ZrTi₃O₈ (space group I4̄2d), gap: G0W0 by derived from HSE06+D3, and from the Bethe-Salpeter equation (on r2SCAN's bands, from G0W0's gap), with any spin-orbit correction -> first bright exciton energy with spin-orbit correction 4.02 eV
Ca₃Zn₂V₃O₁₂ (space group I4₁/acd) by r2SCAN+U (remark: the magnetic order is undecided) -> maximum magnetic moment on an individual atom 0.74 Bohr magnetons, spontaneous magnetization 0.05 T, min(E_non-FM) − EFM 0.0 meV per magnetic atom
Li₄Bi₃ (space group Immm) by DFT (r2SCAN) -> polarization-dependent reflectance difference (633 nm) 86 points
TiNb₂(210) surface (space group P2₁/m) by r2SCAN+rVV10 -> WF 4.24 eV